Calculated properties

8H-ZnS, biaxially strained by -3.6% in the (10-10) plane
functional: GGA-PBEsol
strain energy: 22.07 meV per atom
direction-averaged in-plane stress σip (positive for tension): -5.192 GPa